Calculated properties

PBEsol ΔSCF on r²SCAN+rVV10 geometries predicts that an N atom (in C16H41HfN4; bonded to 2 C and Hf; N-C 1.46 Å, N-Hf 2.11 Å) of reacted Hf(NEt2)4 (turned into C16H41HfN4 (with H from the slab, on O)) on α-cristobalite SiO2(101) surface with 4.9 single silanol groups per nm² (coverage 0.61 per nm²) (remark: not checked against measurements; other products may be lower) has a core-level N 1s binding-energy shift (relative to N bonded to 2 C and Hf in gaseous Hf(NEt2)4) of -0.46 eV.
HSE06 ΔSCF on r²SCAN geometries predicts that interstitial N in β-Si3N4 (space group P63/m) (charge -1, on the N site with 3 Si at 1.73 to 1.74 Å, atom: N with 3 Si at 1.67 to 1.74 Å, 2.3 Å from the defect) (remark: such values missed their lab check) has a N 1s binding energy shift with respect to the corresponding site in the pristine bulk of -1.05 eV and a N 1s XPS chemical shift vs. the mean of all nitrogen sites in the defect-free crystal of -1.36 eV.